First-principles data

## In<sub>4</sub>GaSn<sub>4</sub> (P2/m)
r2SCAN meta-GGA results
optical dielectric constant (real part, 633 nm): -39
ε″(633 nm): 27

## Ag<sub>3</sub>Ga<sub>8</sub>Al<sub>2</sub> (C2/m)
r2SCAN meta-GGA results
optical dielectric constant (real part, 633 nm): -28
ε″(633 nm): 33

## Y2B4C (Immm)
r2SCAN meta-GGA results
optical dielectric constant (real part, 633 nm): -1.2
ε″(633 nm): 11

## Mg2Ni4Si3 (Cmce)
r2SCAN meta-GGA results
optical dielectric constant (real part, 633 nm): -4.5
ε″(633 nm): 16

## HfPdAg (C2/m)
r2SCAN meta-GGA results
optical dielectric constant (real part, 633 nm): 12
ε″(633 nm): 13

## TaNb<sub>14</sub>Mo (P4/mmm)
r2SCAN meta-GGA results
optical dielectric constant (real part, 633 nm): -2.1
ε″(633 nm): 20

## Zr<sub>2</sub>Pd<sub>2</sub>Al (C2/c)
r2SCAN meta-GGA results
optical dielectric constant (real part, 633 nm): -5.4
ε″(633 nm): 17

## Rh<sub>2</sub>In<sub>2</sub>Ga (Immm)
r2SCAN meta-GGA results
optical dielectric constant (real part, 633 nm): -2.5
ε″(633 nm): 10

## Sc<sub>6</sub>RuPd<sub>5</sub> (Cmmm)
r2SCAN meta-GGA results
optical dielectric constant (real part, 633 nm): -3.3
ε″(633 nm): 8.5

## Mg5WIr6 (Immm)
r2SCAN meta-GGA results
optical dielectric constant (real part, 633 nm): 3.1
ε″(633 nm): 22

## Pd<sub>6</sub>ZnAl<sub>5</sub> (Immm)
r2SCAN meta-GGA results
optical dielectric constant (real part, 633 nm): -8.7
ε″(633 nm): 1.7

## Sr<sub>3</sub>Mg<sub>2</sub>In<sub>9</sub> (Immm)
r2SCAN meta-GGA results
optical dielectric constant (real part, 633 nm): -2.8
ε″(633 nm): 28

## BaAg2P2 (I4/mmm)
r2SCAN meta-GGA results
optical dielectric constant (real part, 633 nm): 9.0
ε″(633 nm): 12

## Sr2Au5Zn5 (Pmmm)
r2SCAN meta-GGA results
optical dielectric constant (real part, 633 nm): -13
ε″(633 nm): 10

## Hf5NiSb3 (P63/mcm)
r2SCAN meta-GGA results
optical dielectric constant (real part, 633 nm): 3.9
ε″(633 nm): 21

## BaCaAu2Zn2 (P-3m1)
r2SCAN meta-GGA results
optical dielectric constant (real part, 633 nm): -7.0
ε″(633 nm): 15

## Y<sub>2</sub>Pd<sub>2</sub>Ga<sub>3</sub> (C2/m)
r2SCAN meta-GGA results
optical dielectric constant (real part, 633 nm): -6.5
ε″(633 nm): 16

## Ca<sub>5</sub>Mg<sub>3</sub> (I4/mcm)
r2SCAN meta-GGA results
optical dielectric constant (real part, 633 nm): -11
ε″(633 nm): 3.6

## Y<sub>2</sub>Pd<sub>2</sub>Si<sub>3</sub> (Cmcm)
r2SCAN meta-GGA results
optical dielectric constant (real part, 633 nm): 4.6
ε″(633 nm): 19

## ScFe<sub>2</sub>C<sub>2</sub> (Fddd)
r2SCAN meta-GGA results
optical dielectric constant (real part, 633 nm): 3.4
ε″(633 nm): 18

## LaEuRu<sub>4</sub>Si<sub>4</sub> (P4/mmm)
r2SCAN meta-GGA results
optical dielectric constant (real part, 633 nm): 6.0
ε″(633 nm): 16

## WMnRuAl (F-43m)
r2SCAN meta-GGA results
optical dielectric constant (real part, 633 nm): 36
ε″(633 nm): 36

## CaPdAl<sub>4</sub> (Cmcm)
r2SCAN meta-GGA results
optical dielectric constant (real part, 633 nm): -6.7
ε″(633 nm): 25

## RuIr<sub>3</sub>Ga<sub>4</sub> (I4/mmm)
r2SCAN meta-GGA results
optical dielectric constant (real part, 633 nm): 3.2
ε″(633 nm): 14